Calculated properties

* CsRb2TiF7 (P4/mbm): DFT-r2SCAN mean atoms-in-molecules (AIM) basin volume for Cs 34.8 Å^3, mean atoms-in-molecules (AIM) basin volume for Rb 25.1 Å^3, mean atoms-in-molecules (AIM) basin volume for Ti 6.4 Å^3, mean atoms-in-molecules (AIM) basin volume for F 15.7 Å^3